Calculated properties

compound & space group & system & functional & remark & result \\
\hline
W2MoGe2Si4 & Fmm2 & neutral Ge-on-Si antisite (next to 4 Ge, 1 Mo, 1 Si and 4 W), 27-atom cell, from the pure elements & LAK & doubtful: it includes the strain energy of another functional's geometry & energy of formation 0.72 eV \\
baddeleyite-type TaNO (001) & - & 10.3 Å thick & HSE06@PBE & - & conduction band minimum below the vacuum level 4.55 eV \\
ordered Hf$_{0.5}$Zr$_{0.5}$N & P-6m2 & neutral point defect v$_\text{Hf}$, -1.2% biaxial (0001) strain, 36-atom supercell, elemental reference states & SevenNet-l3i5 (machine-learned potential) & - & energy of formation 3.72 eV \\
ZnPS3 & C2/m & sheet, 2 layers & PBEsol+D3 & - & conduction band minimum below the vacuum level 3.88 eV \\